- Ni on Mo's site beside an adatom of H in free-standing monolayer 2H-MoS2: r2SCAN+rVV10 (remark: not checked against measurements) association energy for neutral defects (positive if bound) 2.21 eV
- PdAl (No. 198), Al(i) defect: DFT-PBEsol (remark: not checked against measurements; its lowest form is Al on Pd's site plus Pd interstitial) association energy for Al on Pd's site and Pd interstitial (positive if bound) 1.24 eV